When InGaPAs in Pm (+2.4% biaxial strain in the (100) plane, other dimensions held) is calculated with LDA, the energy relative to the unstrained structure is 12.56 meV per atom and the average in-plane stress (σ$_{xx}$ + σ$_{yy}$)/2 (tensile > 0) is 3.481 GPa.